Computed values

α-cristobalite SiO2(101) with a single-silanol density of 4.9 nm⁻², band of the Si-O stretch of OH bonded to Si (mixed with the motion of the slab's own bonds; the higher in wavenumber of 2 such; 3 modes per cell) at the reacting site before the step O-Hf(C5H5)2Cl* + H2O → O-Hf(C5H5)2(OH)* + HCl (earlier: HfCp2Cl2 binds at O-H and loses Cl as HCl), A_cell = 1.6 nm² by rev-vdW-DF2 => mean length of the stretching bonds 1.636 Å